Computed values

Calculations on SbS2 in C2/m, monoclinic (-3% biaxial strain in the (001) plane) with rev-vdW-DF2 yield a hole effective mass (harmonic mean over directions) of 0.357 m_e, a strain energy per atom of 13.18 meV per atom and an average in-plane normal stress (+ tensile, − compressive) of -2.941 GPa.
Experimentally, Mo0.5Ru0.5 (alloy) has a band gap of 0 eV (a metal, no gap). With r2SCAN+SOC, we obtain for MoRu in R-3m, rhombohedral a computed VBM–CBM gap of 0.00 eV.
Calculations on CsRbCa2P2 in P4mm, tetragonal with DD-r2SCANH yield a computed VBM–CBM gap of 2.79 eV.
Calculations on NaLuTe2 in R-3m, rhombohedral with PET-OMAD-S+D3(BJ) (machine-learned potential) yield a Hill shear modulus of 19.05 GPa, a Young's modulus E in the Hill approximation of 48.52 GPa, a c11 of 65.65 GPa, a c12 of 19.12 GPa, a c13 of 23.99 GPa and a c33 of 56.16 GPa.